| formula | system | method | remark | result |
|---|---|---|---|---|
| m-HfO2 | interstitial boron, spin state with total moment 1 μB for defect charge 0 and 0 μB for defect charge -1 | HISS | one charge is never the lowest (negative U); one vibration describes it poorly; the host also self-traps holes; such values missed their lab check | emission FWHM at 0 K for hole capture in charge state -1 0.42 eV |
| wurtzite AlN doped with 50% Sc on the cation sites | (0001) film, ε_xx = ε_yy = +1%, single SQS cell (Al24Sc24N48) | r²SCAN+rVV10 | - | density (ρ) 3.485 g/cc; effective polar phonon frequency normal to the c axis 586 cm-1; ω_eff,∥ of the polar phonons (∥ c) 365 cm-1 |
| amorphous TiO2 with 4.1 OH per nm² | reaction [C4H9S]* + TiCl4 → Cl* + [C4H9S]TiCl3 at a full inhibitor layer of butanethiol (bound by BuSH + OH* → C4H9S* + H2O; 2.7 per nm²), 1.46 nm² cell | optB88-vdW//r²SCAN+rVV10 | not checked against measurements; in the adsorbed product the ligand only bridges to the surface; one patch of a glass that a learned potential made | reaction energy from the separated reactants to the adsorbed products -1.16 eV |
| the reaction Hf(CH3NCH2)(N(CH3)2)* → Hf(N(CH3)2)* + CH3NCH2* on Hf/N-terminated HfN(100) | - | harmonic transition-state theory on optB88-vdW//rev-vdW-DF2 | the same calculation in rev-vdW-DF2 missed its lab check on barriers; the program warned about an electronic state; the saddle has no imaginary mode on a rigid slab | log₁₀ of the forward rate constant k_f (s⁻¹) at 200 °C -5.2; log₁₀ of the forward rate constant k_f (s⁻¹) at 300 °C -2.2; log₁₀ of the forward rate constant k_f (s⁻¹) at 400 °C 0.0; log10 of the backward rate constant in site⁻¹ s⁻¹ at 300 °C and unit coverages 8.7 |
| reaction 3 IrCp(CO)2(g) + 5/3 Si3H8(g) → Ir3Si5(s) + 3 CpH(g) + 6 CO(g) + 31/6 H2(g) | - | r²SCAN+rVV10//rev-vdW-DF2 | this method missed its lab check, putting depositions too far uphill | reaction energy without zero-point or thermal corrections -2.62 eV; reaction free energy at 200 °C with each gas at 1 bar -8.32 eV; reaction free energy at 300 °C with each gas at 1 bar -9.42 eV; reaction free energy at 400 °C with each gas at 1 bar -10.51 eV |
| Er-doped tetragonal (P42/nmc) ZrO2 with Er on 18.8% of cation sites and compensating vacancies on 4.69% of O sites | no applied stress, one SQS realization with cell contents Zr26Er6O61 | r2SCAN | the same calculation in r2SCAN+rVV10 missed its lab check; the tetragonal cell is distorted, and is tetragonal only on average; nearer to cubic than to tetragonal | ⟨ε^S⟩, static relative permittivity 32.1; minimum principal static dielectric constant (clamped, constant strain) 29.2; intermediate principal clamped static permittivity ε^S 31.3; largest principal static relative permittivity ε^S 35.7 |
| carbon occupying one chlorine site in a single layer of β-ZrNCl in vacuum | - | HSE06 | a charge is only barely stable; such values missed their lab check | (-/0) defect level above the top of the valence band 2.85 eV; (-/0) defect level below the bottom of the conduction band 0.04 eV; position of the 0/-1 defect transition level relative to E_vac -4.58 eV |
| the reaction Ta(CH3OH)(NH)* → Ta(NH)* + CH3OH* on N-terminated ε-TaN(10-11) | - | harmonic transition-state theory on RPBE//rev-vdW-DF2 | - | log₁₀ of the forward rate constant k_f (s⁻¹) at 200 °C 3.9; log₁₀ of the forward rate constant k_f (s⁻¹) at 300 °C 5.6; log₁₀ of the forward rate constant k_f (s⁻¹) at 400 °C 6.8; log10 of the backward rate constant in site⁻¹ s⁻¹ at 300 °C and unit coverages 4.9 |